CdS (P6₃mc), wurtzite structure, in shear on (0001) along [2-1-10], other stresses relaxed by DFT-r2SCAN -> bond distance r_Cd–S (bond with the largest elongation, shear strain 0%) 2.549 Å, bond distance r_Cd–S (bond with the largest elongation, shear strain 1.4%) 2.549 Å, bond distance r_Cd–S (bond with the largest elongation, shear strain 3.5%) 2.550 Å, bond distance r_Cd–S (bond with the largest elongation, shear strain 7%) 2.552 Å, bond distance r_Cd–S (bond with the largest elongation, shear strain 10.5%) 2.555 Å, bond distance r_Cd–S (bond with the largest elongation, shear strain 14%) 2.559 Å